| crystal | space group | case | theory | remark | result |
|---|---|---|---|---|---|
| Ru2PtGa3 | P4/mmm | - | DFT (PBEsol) | - | density of states within about 0.2 eV of the Fermi energy 0.496 states/eV per atom |
| ordered Hf₀.₅Zr₀.₅TiFeRu | No. 115 | - | r2SCAN-L | - | density of states within about 0.2 eV of the Fermi energy 0.262 states/eV per atom |
| intermetallic Sc₂MnCuPb₄ | No. 38 | - | GAM | - | density of states within about 0.2 eV of the Fermi energy 0.691 states/eV per atom; spin polarization P close to the Fermi level -21.63 %; largest single-site spin moment (m_max) 3.718 μ_B |
| FeMnNi3 | Cmcm | at 2.5 GPa | DFT (PBEsol) | doubtful: it relaxed to a cell whose proportions differ from the given one's by over 8% | density of states within about 0.2 eV of the Fermi energy 1.103 states/eV per atom; spin polarization P close to the Fermi level 0.19 %; largest single-site spin moment (m_max) 2.565 μ_B |
| V₃Mn₃Ge₂ (vanadium manganese germanide) | No. 25 | - | DFT (r2SCAN) | - | density of states within about 0.2 eV of the Fermi energy 0.739 states/eV per atom |
| NbCoSe2 | P-4m2 | +3.6% biaxial strain in the (001) plane, other dimensions held | r2SCAN+rVV10 | - | density of states within about 0.2 eV of the Fermi energy 0.548 states/eV per atom; average Fermi velocity 2.374 10⁵ m/s; spin polarization P close to the Fermi level 0.19 %; largest single-site spin moment (m_max) 1.501 μ_B; atomic orbital magnetic moment (most magnetic element) 0.053 μ_B; strain energy 24.39 meV per atom |
| intermetallic Sc₅Ag₄Al | No. 123 | +1.5% biaxial (100) strain at constant perpendicular cell length | hybrid DFT (HSE06) | - | density of states within about 0.2 eV of the Fermi energy 0.541 states/eV per atom; strain energy 4.845 meV per atom; direction-averaged in-plane stress σ_ip (positive for tension) 2.558 GPa |
| MgCrFe₂B₄ (magnesium chromium iron boride) | No. 47 | - | DFT (r2SCAN) | - | density of states within about 0.2 eV of the Fermi energy 0.317 states/eV per atom; spin polarization P close to the Fermi level -17.23 %; largest single-site spin moment (m_max) 1.628 μ_B |